{"formula": "CaNiN (calcium nickel nitride)", "sg": "P4₂/mmc, tetragonal", "case": "structure optimized with r2SCAN", "xc": "HSE06", "ρ₀λ product along a (constant mean free path approximation) [×10⁻¹⁶ Ω m²]": 9.24, "ρ₀λ product along c (constant mean free path approximation) [×10⁻¹⁶ Ω m²]": 544, "ρλ product (constant mean free path, from the direction-averaged conductivity) [×10⁻¹⁶ Ω m²]": 13.7}
{"formula": "wurtzite-structure AlN with 33.3% of its cation sites occupied by In", "case": "film orientation (0001), -1% biaxial strain, Al₃₂In₁₆N₄₈ simulation cell, one quasi-random structure", "xc": "PBEsol", "remark": "not checked against measurements", "unit-cell parameter a [Å]": 3.214, "unit-cell parameter c [Å]": 5.270}
{"formula": "cation-codoped polar orthorhombic HfO₂ containing Lu (12.5% of cation sites) and Nb (12.5% of cation sites)", "case": "unstressed, one Hf₂₄Lu₄Nb₄O₆₄ SQS, +P to −P along the lowest unconstrained path located, 32 f.u. switched", "xc": "r²SCAN+rVV10", "cell volume per cation at the saddle point [Å3]": 33.51, "calculated energy gap (at the transition state) [eV]": 3.48}
{"formula": "In-Zn-O in the amorphous phase (In:Zn at. ratio 1:3)", "case": "O atom (bonded to 2 In and 2 Zn; 3.44 Å from the defect) at an O vacancy (charge +2; the missing O was bonded to 1 In and 3 Zn; nearest metals Zn at 2.0 Å, Zn at 2.3 Å, In at 2.6 Å, Zn at 2.7 Å and Zn at 3.3 Å)", "xc": "LAK on r²SCAN geometries", "remark": "such values missed their lab check; a learned potential made the glass", "¹⁷O quadrupolar coupling constant C_Q [MHz]": -1.75}
{"formula": "reaction SiH₂F₂(g) + e⁻ → SiH₂F⁻(g) + F(g)", "xc": "r²SCAN-D4//ωB97X-D3(BJ)", "remark": "not checked against measurements", "reaction threshold energy from thermochemistry at 0 K [eV]": 5.33}
{"formula": "(CH₃)₃CN* → CH₃C(CH₂)(CH₃)N* + H* on W(110)", "xc": "r²SCAN+rVV10//rev-vdW-DF2", "remark": "not checked against measurements", "ΔE of reaction with adsorbates at infinite separation [eV]": -0.48}
{"formula": "a-InGaZnO (In:Ga:Zn = 1:1:4)", "case": "Zn atom (bonded to 4 O; 2.46 Å from the defect) at interstitial H (charge -1; as H on metal; nearest metals Zn at 1.6 Å, Zn at 2.0 Å, Zn at 2.5 Å, Zn at 2.7 Å and Zn at 3.1 Å)", "xc": "LAK on r²SCAN geometries", "remark": "such values missed their lab check; a learned potential made the glass; usually not the lowest form at this charge", "⁶⁷Zn quadrupole coupling constant (C_Q) [MHz]": 13.6}
{"formula": "isolated neutral He–Y atom pair", "case": "lowest electronic state found, unrestricted calculation", "xc": "scalar-relativistic r²SCAN", "remark": "spin-contaminated, so the true ground state's may differ", "Nα − Nβ at R = 1.8 Å": 1, "Nα − Nβ at R = 2 Å": 1, "Nα − Nβ at R = 2.2 Å": 1, "Nα − Nβ at R = 2.4 Å": 1, "Nα − Nβ at R = 2.6 Å": 1, "Nα − Nβ at R = 2.8 Å": 1}
{"formula": "the reaction Cu(acac)2* → Cu(CH3C(O)CHC(CH2)O)(acac)* + H* on Al-terminated θ-CuAl2(001) precovered with 1.6 acac per nm²", "case": "1.83 nm² cell, acac: acetylacetonate", "xc": "harmonic transition-state theory on RPBE//rev-vdW-DF2", "remark": "the surface itself rearranges; the layer rearranges into a higher form than its reference, and a lower one may exist; it may split as it lands; may be too fast, as any rise to the separated fragments isn't counted", "log10(kf/s⁻¹) at 200 °C": -0.9, "log10(kf/s⁻¹) at 300 °C": 1.4, "log10(kf/s⁻¹) at 400 °C": 3.0}
{"formula": "anatase (titanium dioxide)", "case": "Al–F complex (Al_Ti–F_O), charge 0, atom: F with 1 Al at 1.91 Å, 2 Ti at 2.09 to 2.26 Å and 1 O at 2.42 Å, part of the defect", "xc": "r2SCAN", "ground-state Bader charge of F [e]": -0.83}
{"formula": "a free-standing (001) film of 8 cation layers cut from polar orthorhombic (Pca21) HfO2", "case": "polar axis c, 1×2 cell, with 1 × (O²⁻ added on the positive face and O²⁻ taken off on the negative face) per 52 Å² cell", "xc": "one-shot HSE06 on r²SCAN+rVV10 orbitals and geometries", "remark": "not checked against measurements; rough, as the bare film leaves this phase", "formation energy per surface charge pair, referenced to the bare film (negative values are favorable) [eV]": 4.087}
{"formula": "amorphous In2O3", "case": "O atom (of a hydroxyl; neighbours In at 2.19 Å (which has 5 O), In at 2.25 Å (5 O), In at 2.54 Å (6 O); H at 0.978 Å; 0.98 Å from the defect) at interstitial H (charge +1; as a hydroxyl; nearest metals In at 2.6 Å, In at 2.6 Å, In at 2.6 Å, In at 3.1 Å and In at 3.5 Å)", "xc": "r2SCAN", "remark": "not checked against measurements; a learned potential made the glass; without the cell's charged background, about 0.2 eV higher per unit of positive charge; with the core hole its sign may differ", "initial-state oxygen 1s core-electron binding energy minus its mean value in the film without defects [eV]": 1.08, "initial-state contribution to the O 1s binding energy shift, referenced to the same atom with no defect present [eV]": 1.56}
{"formula": "InAl7N8", "sg": "Cm", "case": "Co on Al's site, an ordered alloy, on the 4b site with 4 N neighbours at a mean 1.89 Å", "xc": "DD-RSH-CAM", "remark": "this method missed its lab check on levels", "no-phonon line energy for electron trapping by the defect in charge state 0 [eV]": 2.82, "Franck–Condon shift for electron capture at charge 0 [eV]": 0.74, "mean phonon energy ħω for electron capture at q = 0 [meV]": 88, "lower bound on the Huang–Rhys factor S for electron capture in charge state 0": 8.4, "classical activation energy for non-radiative electron capture by a centre of charge 0 [eV]": 1.46, "peak emission energy Eem for electron capture at charge 0 (if radiative) [eV]": 2.08}
{"formula": "amorphous SiO₂ with 4.1 OH per 100 Å² of surface", "case": "reaction O-H* + MoO2Cl2 → O-MoO2Cl* + HCl at a full inhibitor layer of (dimethylamino)trimethylsilane (bound by SiMe3(NMe2) + H* → SiC3H9* + C2H7N; 2.8 per nm²), less one molecule per cell,, surface cell area 1.45 nm², p = 10 Pa", "xc": "transition-state theory on rev-vdW-DF2//r²SCAN+rVV10", "remark": "not checked against measurements; one patch of a glass that a learned potential made; the slab has a lower form; with estimated vibrations", "Arrhenius activation energy of the reaction from the adsorbed state at 400 °C [eV]": 0.75, "log10 of the rate constant from the adsorbed state in s⁻¹ at 400 °C": 7.6, "common logarithm of the rate coefficient for the reverse process (per second) at 400 °C": 9.5, "Arrhenius activation energy for product desorption into the gas phase at 400 °C [eV]": 0.26, "log10 of the desorption rate constant of the gaseous product in s⁻¹ at 400 °C": 13.0, "log10 of the probability of reaction per gas-surface collision at 400 °C": -7.0}
{"formula": "CaSi", "sg": "Cmcm", "case": "Si on Ca's site paired with one Ca vacancy", "xc": "r²SCAN + transition-state theory with r²SCAN vibrations", "remark": "this method missed its lab check on diffusion in compounds; a lower path may exist; uses lower magnetic states in which it wasn't relaxed", "log₁₀ of the defect's own diffusivity parallel to a (cm²/s, not multiplied by defect concentration) at 300 °C": -10.7}
{"formula": "Ru", "sg": "P63/mmc", "case": "jump of one solute Sb atom into a neighboring Ru vacancy, 2.64 Å jump with fractional vector 0.33, 0.67, 0.5", "xc": "RPBE + a wind-force scattering model", "remark": "the same calculation in r2SCAN missed its lab check; its sign is often wrong in transition metals", "electromigration wind-force coefficient K, Z*_wind × ρ, with j parallel to the jump vector (negative = force in the direction of electron flow) [μΩ cm]": 112}
{"formula": "Ruddlesden-Popper Sr₃Ti₂O₇ with Sr-site Ba substitution (x = 4/2 per formula unit)", "case": "lowest arrangement found, stress-free, space group Fmm2, the ideal Ruddlesden-Popper cell's axes a ≤ b", "xc": "PBEsol on r²SCAN+rVV10 geometries", "remark": "this method missed its lab check", "ε∞,aa": 5.59, "high-frequency dielectric constant along b": 5.59, "ε∞ along c": 5.39}
{"formula": "F-43m InAs with [Be_In] = 1.1×10²¹ cm⁻³ (6.25% of In sites)", "case": "without spin-orbit coupling, r2SCAN+rVV10 cell size and shape kept as before doping, periodically spaced neutral dopants", "xc": "TASK on r²SCAN geometries", "remark": "the same calculation in HSE06 missed its lab check", "blue shift of the absorption edge [eV]": 0.627, "m*h,opt [m_0]": 0.503, "bare plasma frequency ωp [eV]": 1.74}
{"formula": "β-Si₃N₄(0001) surface with 6.0 NH₂ and 6.0 NH groups per nm²", "case": "etch step (*N)2(*NH)Si(NH2) + HBr(g) → (*N)2(*NH)SiBr + NH3(g) (HBr replacing NH2), A = 1.50 nm² per surface cell", "xc": "transition-state theory on ωB97M-V//r²SCAN+rVV10 with a CCSD(T) cluster correction", "remark": "r2SCAN+rVV10 missed its lab check on barriers; a higher saddle may lie on the way; the saddle covers only a later part of the step", "log10 of the pseudo-first-order rate constant in s⁻¹ per free site, from the gas at 1 Torr and 25 °C": -16.1, "log10 of the pseudo-first-order rate constant in s⁻¹ per free site, from the gas at 1 Torr and 250 °C": -8.1, "log10 of the pseudo-first-order rate constant in s⁻¹ per free site, from the gas at 1 Torr and 600 °C": -3.7, "log10 of the rate constant for crossing the barrier from the initial state, in s⁻¹, at 25 °C": -20.2, "log10 of the rate constant for crossing the barrier from the initial state, in s⁻¹, at 250 °C": -5.9, "log10 of the rate constant for crossing the barrier from the initial state, in s⁻¹, at 600 °C": 1.8}
{"formula": "Al(CH₃)₂* → Al(CH₃)* + CH₃* on Ni(111)", "xc": "harmonic transition-state theory on RPBE//rev-vdW-DF2", "log10(kf/s⁻¹) at 200 °C": 11.9, "log10(kf/s⁻¹) at 300 °C": 12.0, "log10(kf/s⁻¹) at 400 °C": 12.1, "lg(k_rev/s⁻¹) at 300 °C, site-normalised, unit coverages": 9.1}
{"formula": "fluorite CoSi₂ Σ11 (113)[11̄0] symmetric tilt boundary with Al replacing Co", "case": "areal solute density 2.13 atoms/nm²", "xc": "PBEsol + Landauer transport", "remark": "the same calculation in r2SCAN missed its lab check on pure metals' clean boundaries; may not be converged", "ΔRA relative to the clean boundary [fΩ m²]": 0.31, "AR [fΩ m²]": 2.19, "average electron reflection coefficient [%]": 63.9, "Landauer conductance per unit area [×10¹⁵ S/m²]": 0.2924}
{"formula": "surface step AlH(CH₃)₂Cl* + RuCl₃* → Ru(CH₃)Cl₃* + AlH(CH₃)Cl* on the aluminum-terminated (100) face of RuAl", "xc": "optB88-vdW//rev-vdW-DF2", "remark": "the same calculation in rev-vdW-DF2 missed its lab check; a bond is so stretched that an adsorbate may be little more than its pieces; the barrier may be too low, as DFT didn't follow the whole path; a lower minimum lies just before the saddle", "activation energy Ea (reference: reactants adsorbed separately) [eV]": 0.46}
{"formula": "capacitor stack at 0 V (film: wurtzite Ga₀.₆₇Sc₀.₃₃N (0001), both electrodes: Mo-terminated MoN (0001))", "case": "8 cation planes thick, ordered alloy with zigzag chains of the rarer cation, NiAs-type MoN strained to fit the film, single domain", "xc": "r²SCAN+rVV10", "remark": "this method missed its lab check; an interface reacted; includes any change in the interface's bonding", "ΔφBn on switching P from pointing toward the electrode to pointing away from it [eV]": -0.03, "Φn(P away from electrode) − Φn(P toward electrode), scaled to a thick film [eV]": -0.03, "effective interfacial screening length [Å]": -0.001}
{"formula": "ionizing collision of an electron with a free HCHO molecule producing HCO + H⁺ + 2e", "xc": "CCSD(T)//ωB97X-D3(BJ)", "remark": "not checked against measurements", "reaction threshold energy from thermochemistry at 0 K [eV]": 17.33}